Computed values

1. tin-doped c-BN (F-43m) (Sn on 3.12% of B sites, 2.7×10²¹ Sn atoms per cm³), non-SOC calculation, ordered array of neutral impurities, host at its undoped r2SCAN lattice constants: HSE06 on r2SCAN geometries (remark: not checked against measurements) Fermi level relative to the conduction band minimum of the undoped host at the same electron concentration with a jellium background 0.790 eV
2. Zn₂SnO₄ (P₄₁₂₂) with 12.5% of the Sn sites occupied by Ta (1.5×10²¹ cm⁻³), non-SOC calculation, ordered array of neutral impurities, host at its undoped r2SCAN lattice constants: r2SCAN (remark: not checked against measurements) EF − E_CBM 1.286 eV
3. BAs (F-43m) with Sn on 3.12% of the B sites (1.1×10²¹ cm⁻³), periodic array of neutral dopants, at the undoped r2SCAN lattice, no spin-orbit coupling: LAK on r2SCAN geometries (remark: not checked against measurements) Fermi level relative to the conduction band minimum in the rigid-band model of the undoped host with the same number of electrons 0.292 eV, D(EF) for rigid bands of the pure host at matched electron density 6.6e+21 per eV per cm³
4. tantalum-doped R3m InGaZnO₄ with a dopant concentration of 1.4×10²¹ cm⁻³ (11.1% of the gallium sites), crystalline, Ga and Zn in distinct layers, ordered neutral dopants, lattice constants fixed at pristine r2SCAN values, dopant site symmetry m, SOC neglected: TASK on r2SCAN geometries (remark: not checked against measurements; another form is close in energy, and other methods may prefer it) Fermi level relative to the conduction band minimum in the rigid-band model of the undoped host with the same number of electrons 1.793 eV, D(EF) for rigid bands of the pure host at matched electron density 3.1e+21 per eV per cm³
5. GaP (F-43m) with Te on 3.12% of the P sites (7.7×10²⁰ cm⁻³), periodic array of neutral dopants, at the undoped r2SCAN lattice, no spin-orbit coupling: TASK on r2SCAN geometries (remark: not checked against measurements; the sampled k-points may miss some valleys) Fermi level relative to the conduction band minimum of the undoped host at the same electron concentration with a jellium background 0.225 eV
6. P6_3mc InN with a substitutional Te_N concentration of 8.9×10²⁰ cm⁻³ (2.78% of N sites), non-SOC calculation, ordered array of neutral impurities, host at its undoped r2SCAN lattice constants: HSE06 on r2SCAN geometries (remark: not checked against measurements) Fermi level relative to the conduction band minimum of the undoped host at the same electron concentration with a jellium background 1.596 eV
7. GaP:Ge (F-43m, [Ge] = 1.5×10²¹ cm⁻³, 6.25% of the Ga sublattice), non-SOC calculation, ordered array of neutral impurities, host at its undoped r2SCAN lattice constants: r2SCAN (remark: not checked against measurements; the sampled k-points may miss some valleys) EF − E_CBM 0.189 eV
8. GaAlAs2 (P-4m2) with Te on 3.12% of the As sites (6.8×10²⁰ cm⁻³), ordered alloy, periodic array of neutral dopants, at the undoped r2SCAN lattice, no spin-orbit coupling: HSE06 on r2SCAN geometries (remark: not checked against measurements) Fermi level relative to the conduction band minimum in the rigid-band model of the undoped host with the same number of electrons 0.400 eV, D(EF) for rigid bands of the pure host at matched electron density 4.9e+21 per eV per cm³
9. niobium-doped c-SrTiO₃ (Pm-3m) (Nb on 12.5% of Ti sites, 2.1×10²¹ Nb atoms per cm³), non-SOC calculation, ordered array of neutral impurities, host at its undoped r2SCAN lattice constants: r2SCAN (remark: not checked against measurements; forms that distort the whole host were lower) Fermi level relative to the conduction band minimum in the rigid-band model of the undoped host with the same number of electrons 0.220 eV, D(EF) for rigid bands of the pure host at matched electron density 1.6e+22 per eV per cm³
10. InSb (F-43m) with Sn on 1.56% of the In sites (2.3×10²⁰ cm⁻³), periodic array of neutral dopants, at the undoped r2SCAN+rVV10 lattice, no spin-orbit coupling: LAK on r2SCAN geometries (remark: not checked against measurements; the sampled k-points may miss some valleys) Fermi level relative to the conduction band minimum of the undoped host at the same electron concentration with a jellium background 0.762 eV
11. anatase TiO₂ (I41/amd) containing 4.6×10²⁰ cm⁻³ substitutional H on O sites (0.781% site fraction), non-SOC calculation, ordered array of neutral impurities, host at its undoped r2SCAN lattice constants: r2SCAN (remark: not checked against measurements) EF − E_CBM 0.203 eV
12. MgZnO₂ (Pmc21) with 12.5% of the Zn sites occupied by Ce (2.6×10²¹ cm⁻³), ordered alloy, periodically repeated neutral dopants, lattice constants fixed at the undoped r2SCAN values, no SOC: LAK on r2SCAN geometries (remark: not checked against measurements) EF − E_CBM 1.339 eV
13. BP:Sn (F-43m, N_Sn = 6.7×10²⁰ cm⁻³, 1.56% of B sites), non-SOC calculation, ordered array of neutral impurities, host at its undoped r2SCAN lattice constants: r2SCAN (remark: not checked against measurements) Fermi level relative to the conduction band minimum in the rigid-band model of the undoped host with the same number of electrons 0.193 eV, D(EF) for rigid bands of the pure host at matched electron density 5.2e+21 per eV per cm³
14. 3C-SiC crystal (F-43m) with 1.5×10²¹ selenium atoms per cubic centimeter incorporated on 3.12% of its carbon sites, non-SOC calculation, ordered array of neutral impurities, host at its undoped r2SCAN lattice constants: TASK on r2SCAN geometries (remark: not checked against measurements) Fermi level relative to the conduction band minimum in the rigid-band model of the undoped host with the same number of electrons 1.031 eV, D(EF) for rigid bands of the pure host at matched electron density 5.2e+21 per eV per cm³
15. I-doped wurtzite CdS (P6₃mc) with 6.25% of the S sites replaced by I (1.2×10²¹ cm⁻³), periodic doping, neutral charge state, lattice vectors held at pristine r2SCAN+rVV10 values, SOC off: r2SCAN (remark: not checked against measurements) EF − E_CBM 1.318 eV
16. 3C-SiC crystal (F-43m) with 1.5×10²¹ selenium atoms per cubic centimeter incorporated on 3.12% of its silicon sites, without spin-orbit coupling, r2SCAN cell size and shape kept as before doping, periodically spaced neutral dopants, local point group -43m: LAK on r2SCAN geometries (remark: not checked against measurements; another form is close in energy, and other methods may prefer it) Fermi level relative to the conduction band minimum of the undoped host at the same electron concentration with a jellium background 0.952 eV
17. germanium-doped c-BN (F-43m) (Ge on 6.25% of B sites, 5.3×10²¹ Ge atoms per cm³), non-SOC calculation, ordered array of neutral impurities, host at its undoped r2SCAN lattice constants: TASK on r2SCAN geometries (remark: not checked against measurements; the Fermi level is uncertain) EF − E_CBM 1.218 eV
18. γ-InSe (R3m) with Br on 2% of the Se sites (3.4×10²⁰ cm⁻³), bulk layered crystal, periodic array of neutral dopants, site beside 3 In (in its layer's upper half, along z), at the undoped r2SCAN+rVV10 lattice, site symmetry 3m, no spin-orbit coupling: TASK on r2SCAN+rVV10 geometries (remark: not checked against measurements; another form is close in energy, and other methods may prefer it) Fermi level relative to the conduction band minimum in the rigid-band model of the undoped host with the same number of electrons 0.629 eV, D(EF) for rigid bands of the pure host at matched electron density 2.5e+21 per eV per cm³